## cubic copper (Fm3̄m, #225), decohesion at a (100) layer of zinc atoms substituting for copper, Zn areal density 3.92 nm⁻², i.e. 1 per 4 in-plane primitive cells, uncharged cell, interlayer spacing 1.79 Å at the cut
r²SCAN results
remark: not checked against measurements
change in rigid work of separation per Zn atom relative to the pure crystal: -0.27 eV
peak tensile stress in unrelaxed cleavage: 22.3 GPa
relative change in maximum cleavage stress compared with the pristine crystal: -5.3 %

## amorphous InGaZnO4 (cooled at 3 K/ps), Zn atom (bonded to 4 O; 3.24 Å from the defect) at an O vacancy holding one H (charge -1; as H on metal; the missing O was bonded to 3 Ga; nearest metals Ga at 1.7 Å, Ga at 2.0 Å, Ga at 2.2 Å, Ga at 3.0 Å and Zn at 3.3 Å)
HSE06 on r²SCAN geometries results
remark: such values missed their lab check; a learned potential made the glass; metals trap two of the electrons, and in HSE06 such forms are almost never as stable as charge +1
⁶⁷Zn C_Q: 15.3 MHz